DFT (r2SCAN) gives HfNbMo2 [Fm-3m] a mean Bader basin volume (Hf) of 14.2 Å³, a mean Bader basin volume (Nb) of 15.7 Å³ and a mean Bader basin volume (Mo) of 19.7 Å³.